Computed values

Task: estimate the r2SCAN+U result for orthorhombic Co₂NiLiF₈ (space group Cmmm, no. 65).
Answer: average QTAIM charge of Li 0.93 e, average QTAIM charge of Ni 1.52 e, average QTAIM charge of Co 1.80 e and average QTAIM charge of F -0.75 e

Task: estimate the r2SCAN result for monoclinic TiMgSiO₅ (space group Cc, no. 9).
Answer: average QTAIM charge of Mg 1.78 e, average QTAIM charge of Ti 2.41 e, average QTAIM charge of Si 3.32 e and average QTAIM charge of O -1.50 e